DFT results

crystal  system  theory  remark  result
a-SiO2 (4.1 OH/nm²)  etch step (*O)3Si(OH) + H2O(g) + NH3(g) → (*O)2Si(OH)2 + *OH + NH3(g) (H2O breaking the Si-O back bond, with NH3 as the proton's relay), scission of the 1.62 Å bond at the Si with starting Si-O bonds of 1.59, 1.62, 1.64 and 1.65 Å, in-plane cell area 1.45 nm²  rev-vdW-DF2//r2SCAN+rVV10  r2SCAN+rVV10 missed its lab check on barriers; one patch of a glass that a learned potential made; one site of one small amorphous model; the saddle covers only part of the step; the surface is metastable, as it has a lower form  activation energy from the adsorbed state 1.02 eV; TS energy relative to isolated reactants -0.55 eV; reverse activation energy relative to the adsorbed products 0.08 eV
Si(100) (2×1) reconstructed surface with every dimer atom capped by one H  reaction Si-H* + Hf(MeCp)2Me2 → Si-Hf(MeCp)2Me* + CH4 (Hf(MeCp)2Me2 = dimethylbis(methylcyclopentadienyl)hafnium), A = 1.18 nm² per cell  optB88-vdW//r2SCAN+rVV10  r2SCAN+rVV10 missed its lab check on barriers; crowded by its periodic images  activation barrier from the adsorbed state 1.05 eV